{"compound": "Bi2Pb3Se6", "space_group": "R-3m", "method": "HSE", "calculated electronic band gap [eV]": 0.9}